Simulation summary

Hf3TiNbN5 (space group R3m, no. 160), neutral antisite hafnium on the niobium sublattice, supercell of 40 atoms | r2SCAN | density of states within about 0.4 eV of the Fermi level 0.330 states/eV per atom
PtNb2S4Se2 (space group C2/m) | mTASK | density of states within about 0.4 eV of the Fermi level 0.128 states/eV per atom
Sr2Ni2As2N (space group C2/m) | PBEsol | density of states within about 0.4 eV of the Fermi level 0.612 states/eV per atom
Ba4Mg3ZnGe4 (space group Imm2, no. 44) | PBEsol | density of states within about 0.4 eV of the Fermi level 0.297 states/eV per atom | energy of mixing from BaZnGe and BaMgGe in the P63/mmc structure 12.02 meV/atom